Simulation summary

## amorphous InGaZnO4 with a low mass density of 5.24 g cm⁻³, O atom (neighbours Ga at 1.89 Å (which has 4 O), In at 2.05 Å (5 O), In at 2.09 Å (6 O); 3.39 Å from the defect) at interstitial H (charge -1; as H on metal; nearest metals Ga at 1.6 Å, Zn at 2.4 Å, Zn at 2.4 Å, Zn at 2.8 Å and In at 3.0 Å)
HSE06 ΔSCF on r2SCAN geometries results
remark: not checked against measurements; a learned potential made the glass; usually not the lowest form at this charge; without the cell's charged background, about 0.2 eV higher per unit of positive charge
core-electron binding energy shift ΔCEBE of O 1s from the O mean in the defect-free film: -0.54 eV

## gas-phase reaction PdCl → Pd + Cl
PBE0-D3(BJ) results
initial-state Pd-Cl bond length for the ligand that is lost: 2.232 angstrom
summed Wiberg-Mayer bond order to the departing ligand: 0.77
relaxed force constant of the cleaved bond, before cleavage: 203 N/m
total Bader charge of the departing ligand in the reactant complex: -0.50 e
vertical electronic dissociation energy (unrelaxed fragments): 289 kJ mol⁻¹

## amorphous SiO2 film surface with an areal OH density of 4.1/nm², reaction [C5H13O2Si]* + Ru(tmm)(CO)3 → [C5H13O2Si]Ru(tmm)(CO)2* + CO (Ru(tmm)(CO)3 = tricarbonyl(trimethylenemethane)ruthenium) at a full inhibitor layer of trimethoxy(propyl)silane (bound by Si(nPr)(OMe)3 + H* → SiC5H13O2* + CH4O; 2.8 per nm²), less one molecule per cell,, 1.45 nm² of surface per supercell
HSE06-D3(BJ)//r2SCAN+rVV10 results
remark: not checked against measurements; one patch of a glass that a learned potential made; the slab has a lower form
reaction energy to the adsorbed products, relative to the separated reactants: 0.96 eV
reaction energy between isolated reactants and isolated products: 1.02 eV

## gas-phase negative ion formation via e⁻ + SiFClI → SiFI + Cl⁻
PBE0-D3(BJ)//ωB97X-D3(BJ) results
remark: not checked against measurements
thermodynamic threshold (T = 0 K): -0.52 eV